DFT results

* amorphous SiO2 with 4.1 OH per nm², H2 adsorbed on a full inhibitor layer of bis(dimethylamino)dimethylsilane (bound by SiMe2(NMe2)2 + H* → SiC4H12N* + C2H7N; 2.1 per nm²), 1.45 nm² cell: ωB97M-V//r2SCAN+rVV10 (remark: r2SCAN+rVV10 missed its lab check on layers' densities and losses; one patch of a glass that a learned potential made; the slab has a lower form) molecular adsorption energy (negative if bound) -0.10 eV
* isolated neutral Na–Kr atom pair, lowest-energy electronic solution found, vs. two non-interacting atoms: scalar-relativistic ωB97M-V (remark: not checked against measurements) interaction energy (3 Å apart) 0.169 eV, interaction energy (3.25 Å apart) 0.108 eV, interaction energy (3.5 Å apart) 0.072 eV